| Compound | Space group | Method | Shear modulus [GPa] | Young's modulus [GPa] | Poisson ratio | Density [g/cm³] | Hydrostatic bulk modulus [GPa] | Universal anisotropy index |
|---|---|---|---|---|---|---|---|---|
| tetragonal NiRh2InC | P4/mmm | r2SCAN | 63.6 | 174 | 0.37 | 10.1 | 222 | 0.81 |
| Y3RhPt2InGe2 | Amm2 | r2SCAN | 46.7 | 124 | 0.33 | 9.44 | 119 | 0.76 |